Calculated properties

reduced-density amorphous InGaZnO4 (ρ = 4.75 g cm⁻³), O atom (bonded to 1 In, 1 Ga and 2 Zn; 3.39 Å from the defect) at interstitial H (charge +1; as a hydroxyl; nearest metals Zn at 2.3 Å, Zn at 2.4 Å, In at 2.6 Å, Zn at 2.7 Å and Ga at 2.9 Å) | LAK on r2SCAN geometries (remark: such values missed their lab check; a learned potential made the glass) | C_Q(¹⁷O) -2.79 MHz
GaMe3 adsorbed on amorphous SiO2 with 2.1 OSiMe3 and 2.1 OH per nm², coverage 0.69 per nm², intact | r2SCAN+rVV10 (remark: distant slab atoms move, so it may depend on the cell's size; one small patch, and a learned potential made the glass; the surface is metastable, as it has a lower form) | adsorption-induced deformation energy of the surface 0.18 eV | E(adsorbate in adsorbed geometry) − E(relaxed free adsorbate) 0.13 eV | interaction energy of the deformed adsorbate and surface -1.10 eV | nonlocal correlation contribution to the adsorption energy (dispersion) -0.38 eV